crystal  symmetry  case  method  remark  result
Li2CuAs  #164  zinc replacing lithium, 1 of 36 replaced  DFT (PBEsol)  -  density of states within about 0.4 eV of the Fermi level 0.091 states/eV per atom
Zr4GaC3  #194  neutral missing carbon atom (site 1 of 2), calculated in a cell of 48 atoms  r2SCAN meta-GGA  -  density of states within about 0.4 eV of the Fermi level 0.262 states/eV per atom
Sr4Au5Ge3  #8  -  r2SCAN meta-GGA  -  density of states within about 0.4 eV of the Fermi level 0.298 states/eV per atom
quaternary Heusler CrFeCoGa  #216  -  r2SCAN meta-GGA  doubtful  density of states within about 0.4 eV of the Fermi level 0.480 states/eV per atom; spin polarisation near the Fermi level 64.94 %; largest spin moment on one atom 2.538 μB
B6N3P2As  P3m1  neutral N vacancy (site 2 of 3), 48-atom cell  GFN1-xTB (tight binding)  -  density of states within about 0.4 eV of the Fermi level 0.059 states/eV per atom
BaMgCu2  #194  manganese replacing copper, 1 of 16 replaced  optB86b-vdW  -  density of states within about 0.4 eV of the Fermi level 0.600 states/eV per atom; spin polarisation near the Fermi level -12.14 %; largest spin moment on one atom 3.684 μB
SrScSb  #139  titanium replacing scandium, 1 of 10 replaced  HISS  -  density of states within about 0.4 eV of the Fermi level 0.416 states/eV per atom; spin polarisation near the Fermi level 36.52 %; net spin moment of the cell 10.34 μB; largest spin moment on one atom 2.160 μB
Zr3PtNiAuZn3  #143  -  SCAN+rVV10  -  density of states within about 0.4 eV of the Fermi level 0.548 states/eV per atom
Cu7Ge  Fm-3m  -  N12-SX  doubtful  density of states within about 0.4 eV of the Fermi level 0.227 states/eV per atom
Zr2Si  I4/mcm  In substituting for Si, 1 in 8  DFT-LDA  -  density of states within about 0.4 eV of the Fermi level 0.656 states/eV per atom
NiSeS  -  N substituting for S in a sheet, 12.5% N  HSE06 hybrid DFT  doubtful: the run may have ended in a false, metastable or unconverged electronic or spin state  density of states within about 0.4 eV of the Fermi level 0.307 states/eV per atom
Y6FeSb2  #189  tin replacing antimony, 25% Sn doping  HISS  -  density of states within about 0.4 eV of the Fermi level 0.401 states/eV per atom; spin polarisation near the Fermi level 12.90 %; net spin moment of the cell 4.631 μB; largest spin moment on one atom 2.743 μB
ScCo2ZnGe2  P-3m1  Mg substituting for Zn, 1 in 6  HSE06 hybrid DFT  -  density of states within about 0.4 eV of the Fermi level 0.423 states/eV per atom
D019 Ni3In  -  platinum replacing nickel, 1 of 18 replaced  r2SCAN meta-GGA  -  density of states within about 0.4 eV of the Fermi level 0.820 states/eV per atom; spin polarisation near the Fermi level -42.95 %; largest spin moment on one atom 0.378 μB
Nb10Si7  #162  arsenic replacing silicon (6-fold site), 1 of 14 replaced  r2SCAN+SOC  -  density of states within about 0.4 eV of the Fermi level 0.474 states/eV per atom
beta1-Cu3Al  -  -  TM  -  density of states within about 0.4 eV of the Fermi level 0.277 states/eV per atom
Cr2AlB2  #65  vanadium replacing chromium, 25% V doping  DFT (PBEsol)  -  density of states within about 0.4 eV of the Fermi level 0.669 states/eV per atom
211 MAX phase Ta2AlC  -  titanium replacing tantalum, 1 of 16 replaced  DFT (PBEsol)  -  density of states within about 0.4 eV of the Fermi level 0.314 states/eV per atom
La8Bi3Te4Se  #166  neutral missing lanthanum atom (next to 3 Bi and 3 Te), calculated in a cell of 32 atoms  r2SCAN meta-GGA  -  density of states within about 0.4 eV of the Fermi level 0.480 states/eV per atom
AgIn2  #225  neutral interstitial oxygen, calculated in a cell of 24 atoms  HSE06 hybrid DFT  -  density of states within about 0.4 eV of the Fermi level 0.298 states/eV per atom
Hf6Zr2N  #225  tungsten replacing hafnium, 1 of 24 replaced  HSE06 hybrid DFT  -  density of states within about 0.4 eV of the Fermi level 0.800 states/eV per atom
V3Mo  #225  -  mBEEF  -  density of states within about 0.4 eV of the Fermi level 1.396 states/eV per atom
PdNiAuIn2  P3m1  neutral Ni-on-Pd antisite (next to 4 Au, 4 In and 3 Pd), 30-atom cell  r2SCAN+rVV10  -  density of states within about 0.4 eV of the Fermi level 0.457 states/eV per atom
Ba2Au3AgGa4  #21  lanthanum replacing barium, 1 of 6 replaced  WC  -  density of states within about 0.4 eV of the Fermi level 0.527 states/eV per atom